## ordered Hf0.25Ti0.75O2 in Immm, no. 71
DFT-r2SCAN results
lattice parameter along the a axis: 6.054 angstrom
unit-cell edge length b: 6.560 angstrom
c-axis lattice parameter: 6.609 angstrom
mass density: 5.694 g cm⁻³
mean nearest-neighbor separation: 1.965 angstrom
minimum first-shell distance around Ti: 1.943 angstrom